paraelectric LiNbO3 [R-3c]; HSE06, of the electrons alone, at long wavelengths; birefringence: 0.095; refractive index: 2.277; vs lab value: LiNbO3 (R3c): size of the birefringence = 0.0898 (single crystal, at 650 nm), refractive index = 2.15 (at 1300 nm)
MgAl3GeN5 [P21]; r²SCAN, of the electrons alone, at long wavelengths; birefringence: 0.045; refractive index: 2.091
Li2BeF4 [Cmcm]; r²SCAN, of the electrons alone, at long wavelengths; birefringence: 0.003; refractive index: 1.386; vs lab value: Li2BeF4 (rhombohedral, R-3): size of the birefringence = 0.006, refractive index = 1.3
MgGaAsTe [Pca21]; r²SCAN, of the electrons alone, at long wavelengths; birefringence: 0.119; refractive index: 2.770
TiGeO3 [R-3, #148]; r²SCANh, of the electrons alone, at long wavelengths; birefringence: 0.330; refractive index: 2.213
LaAgTi2O6 [R3]; r²SCANh, of the electrons alone, at long wavelengths; birefringence: 0.070; refractive index: 2.409
NdTiNbO6 [P21/c]; r²SCANh, of the electrons alone, at long wavelengths; birefringence: 0.117; refractive index: 2.161
SrMg2O3 [Immm, #71]; r²SCAN0, of the electrons alone, at long wavelengths; birefringence: 0.033; refractive index: 1.745
Li2TiO3 [Immm]; HSE06, of the electrons alone, at long wavelengths; birefringence: 0.343; refractive index: 2.115
Bi3NbO7 [P-1, #2]; r²SCANh, of the electrons alone, at long wavelengths; birefringence: 0.061; refractive index: 2.388
ScNb3O6 [P6322, #182]; r²SCAN, of the electrons alone, at long wavelengths; birefringence: 1.024; refractive index: 3.000
Sr2CuO3 [Immm]; HSE06, on the structure from r²SCAN+U, of the electrons alone, at long wavelengths; birefringence: 0.331; refractive index: 2.045